First-principles data

SnBiP2 in R-3m was studied in DFT (r2SCAN), where its resistivity times mean free path along worst axis equals 11.8 ×10⁻¹⁶ Ω m².
Within DFT (r2SCAN), As2O7SrZn in P21/c, #14 is found to have a mean Bader charge (Sr) of 1.71 e, a mean Bader charge (Zn) of 1.40 e, a mean Bader charge (As) of 2.82 e and a mean Bader charge (O) of -1.25 e.
Al8NbY3 in R3m, #160 was studied in DFT (r2SCAN), where its elastic constant (C11) equals 201 GPa, its elastic constant (C12) equals 44.7 GPa, its elastic constant (C13) equals 49.8 GPa, its elastic constant (C33) equals 189 GPa, its elastic constant (C44) equals 84.0 GPa and its elastic constant (C14) equals 6.8 GPa.
Within r2SCAN+rVV10, SrAu2BiSb in P21/m is found to have a permittivity at 633 nm (ε1) of 4.9 and a permittivity at 633 nm (ε2) of 19.
C5H6N2OS in P21/c, #14 was studied in r2SCAN+rVV10 shifted to the HSE06 gap, where its onset of direct absorption at 1 per μm equals 3.79 eV, its computed onset above band gap equals 0.05 eV, its onset of direct absorption at 10 per μm equals 3.93 eV, its direct absorption at 589 nm equals 0.00 per μm and its efficiency of an ideal solar cell 0.5 μm thick by direct absorption equals 0.3 %.
Be4Li2O6Sr in P4/ncc, #130 was studied in DFT (r2SCAN), where its volume equals 9 Å³ per atom.
Within r2SCAN+U+rVV10, CuO3Se in C2/m, #12 is found to have a mean Bader basin volume (Cu) of 9.0 Å³, a mean Bader basin volume (Se) of 16.4 Å³ and a mean Bader basin volume (O) of 13.8 Å³.
Sr2Pt4CuAl3 in P-4m2 was studied in DFT (r2SCAN), where its mean Bader charge (Sr) equals 1.42 e, its mean Bader charge (Pt) equals -2.11 e, its mean Bader charge (Cu) equals 0.08 e and its mean Bader charge (Al) equals 1.84 e.
AlCuO8P2Rb in P21/c, #14 was studied in DFT (r2SCAN), where its bulk over shear modulus equals 1.62, its longitudinal sound speed equals 5.62 km/s, its transverse sound speed equals 3.27 km/s, its mean sound speed equals 3.63 km/s, its Debye temperature equals 463 K and its minimum lattice thermal conductivity equals 1.2 W/(m K).
Ba4AsI5 in C2/m was studied in r2SCAN+rVV10, where its volume equals 48 Å³ per atom.
LuO3Ti in Cc, #9 was studied in hybrid DFT (HSE06), where its computed least direct gap equals 1.66 eV.
Au2PdSc3 in P4/mmm, #123 was studied in DFT (r2SCAN), where its width of hyperbolic range equals 0.00 eV and its mean interband ε2 from 800 to 2500 nm equals 17.
Within DFT (r2SCAN), Mg3Hf2In3 in Pmmm is found to have a mean interband ε2 from 800 to 2500 nm of 21.
NiPPd in P4/nmm, #129 was studied in DFT (r2SCAN), where its field gradient Vzz (Ni) equals 0.42 ×10²¹ V/m², its field gradient's asymmetry (Ni) equals 0.00, its quadrupole coupling size (Ni) equals 1.66 MHz, its highest NQR line (Ni) equals 0.831 MHz, its field gradient Vzz (P) equals -2.08 ×10²¹ V/m² and its field gradient's asymmetry (P) equals 0.00.
Rb3Ag2CeCl9 in P-3m1 was studied in r2SCAN+rVV10, where its field gradient Vzz (Ag) equals 0.93 ×10²¹ V/m² and its field gradient's asymmetry (Ag) equals 0.00.
Within DFT (r2SCAN), Au3Ba2InSn4 in P-4m2, #115 is found to have an interband ε2 (0.5 eV) of 63, an interband ε2 (0.75 eV) of 27, an interband ε2 (1 eV) of 20, an interband ε2 (1.25 eV) of 13, an interband ε2 (1.5 eV) of 16 and an interband ε2 (2 eV) of 20.
Within DFT (r2SCAN), Nb2PdTi3 in P4/mmm, #123 is found to have a plasma frequency of 3.59 eV, a rms Fermi velocity of 2.92 ×10⁵ m/s, a resistivity times mean free path of 12.1 ×10⁻¹⁶ Ω m², a lowest plasma frequency of 2.22 eV, a highest plasma frequency of 4.10 eV and a resistivity times mean free path along best axis of 9.42 ×10⁻¹⁶ Ω m².
Within r2SCAN+rVV10, Ba2Ni2Rh in R-3m, #166 is found to have a bulk modulus of 35 GPa.
AlTi2Zr in Cmcm, #63 was studied in DFT (r2SCAN), where its elastic constant (C11) equals 178 GPa, its elastic constant (C12) equals 91.2 GPa, its elastic constant (C13) equals 62.5 GPa, its elastic constant (C22) equals 136 GPa, its elastic constant (C23) equals 57.6 GPa and its elastic constant (C33) equals 201 GPa.
F6MnRb2Sb in I4/mmm, #139 was studied in hybrid DFT (HSE06), where its computed least direct gap equals 2.26 eV and its computed band gap with spin-orbit coupling equals 2.15 eV.
Within r2SCAN+rVV10, Ti2AsSe6 in C2/m is found to have an elastic constant (C44) of 22.4 GPa, an elastic constant (C55) of 27.8 GPa, an elastic constant (C66) of 20.5 GPa, an elastic constant (C15) of 17.0 GPa, an elastic constant (C25) of 8.2 GPa and an elastic constant (C35) of 25.0 GPa.
Within DFT (r2SCAN), Li3NpRh2S6 in C2/m, #12 is found to have a formation energy of -1.3 eV per atom.
Au2Ba3Ga4 in C2/m, #12 was studied in DFT (r2SCAN), where its states at the Fermi level equals 0.54 per eV per atom.
H14Mg3Yb4 in P-62m, #189 was studied in DFT (r2SCAN), where its mean electron effective mass equals 0.91 electron masses.
Cs3F7Ru in P4/mbm, #127 was studied in DFT (r2SCAN), where its electron mass (in the ab plane) equals 33 m_e and its electron mass (along c) equals 16 m_e.
Within r2SCAN+rVV10, AsBa2BiEu2O in I4mm, #107 is found to have a plasma frequency of 0.57 eV, a rms Fermi velocity of 2.15 ×10⁵ m/s, a resistivity times mean free path of 431 ×10⁻¹⁶ Ω m², a lowest plasma frequency of 0.41 eV, a highest plasma frequency of 0.63 eV and a resistivity times mean free path along best axis of 403 ×10⁻¹⁶ Ω m².
Within r2SCAN+U, CaCl8Li2Np in P-1, #2 is found to have a field gradient Vzz (Li) of 0.076 ×10²¹ V/m², a field gradient's asymmetry (Li) of 0.24, a quadrupole coupling size (Li) of 0.073 MHz, a highest NQR line (Li) of 0.037 MHz, a field gradient Vzz (Ca) of -2.75 ×10²¹ V/m² and a field gradient's asymmetry (Ca) of 0.79.
Al4CoGdSi2 in P4/mmm, #123 was studied in DFT (r2SCAN), where its mean Bader basin volume (Gd) equals 17.9 Å³, its mean Bader basin volume (Co) equals 31.6 Å³, its mean Bader basin volume (Al) equals 7.8 Å³ and its mean Bader basin volume (Si) equals 26.5 Å³.
Within DFT (r2SCAN), Ag3AlZn3 in P63/m, #176 is found to have an interband ε2 (3 eV) of 16 and an interband ε2 (5 eV) of 3.0.
Within DFT (r2SCAN), BS5Sc6 in C2/m, #12 is found to have an elastic constant (C11) of 191 GPa, an elastic constant (C12) of 50.6 GPa, an elastic constant (C13) of 63.2 GPa, an elastic constant (C22) of 191 GPa, an elastic constant (C23) of 62.2 GPa and an elastic constant (C33) of 180 GPa.
Within r2SCAN+rVV10 shifted to the HSE06 gap, Ag4BaTe3 in P4/mmm, #123 is found to have a refractive index at 589 nm (across c) of 3.44 and a refractive index at 589 nm (along c) of 4.81.
Within DFT (r2SCAN), AgMg5Rh in P4/mmm, #123 (remark: metallic, and in good metals electrons carry most of the heat) is found to have a bulk over shear modulus of 2.39, a longitudinal sound speed of 4.84 km/s, a transverse sound speed of 2.51 km/s, a mean sound speed of 2.80 km/s, a Debye temperature of 310 K and a minimum lattice thermal conductivity of 0.75 W/(m K).